DFT results

[PET-OMat-S (machine-learned potential)] CsBiO3 (space group Pm-3m, #221), -1.6% uniaxial strain along [001]: energy relative to the unstrained structure = 2.364 meV per atom, uniaxial stress (tension positive) = -2.823 GPa
[GGA-PBEsol] B2 RbCl, +0.5% biaxial strain in the (110) plane: energy relative to the unstrained structure = 0.107 meV per atom, average in-plane stress (tensile positive) = 0.185 GPa